Computed values

compound; space group; case; functional; result
monoclinic ordered Hf0.5Zr0.5Ag4; C2/m; under uniaxial strain of +3.6% in the [100] direction, other dimensions fixed; DFT (r2SCAN); "mean NN distance 2.905 angstrom; minimum first-shell distance around Zr 2.949 angstrom; longest Zr bond length in the first coordination shell 3.044 angstrom"
trigonal Tl2S; P-3m1; keeping the Tl2Se lattice; DFT (r2SCAN); "mean NN distance 3.001 angstrom; mean distance d_avg of the 6 nearest atoms from the S site 3.001 angstrom"
cubic K2CaPbI6; Fm-3m; keeping the K2CaPbBr6 lattice; hybrid DFT (HSE06); "mean NN distance 3.125 angstrom; mean distance d_avg of the 2 nearest atoms from the I site 2.912 angstrom"
tetragonal Ru4Cu; I4/m; shear strain of +3.6% between the [100] and [001] directions; DFT (r2SCAN); "mean NN distance 2.593 angstrom; minimum first-shell distance around Cu 2.572 angstrom; longest Cu bond length in the first coordination shell 2.724 angstrom"